Simulation summary

hexagonal intermetallic ZrMo<sub>2</sub> (P6<sub>3</sub>/mmc) | r²SCAN | per-atom electron population of the occupied Zr(4d) states 2.9 | occupied Zr 4d band center relative to the Fermi level -1.69 eV | per-atom electron population of the occupied Mo(4d) states 5.2 | occupied Mo 4d band center relative to the Fermi level -2.22 eV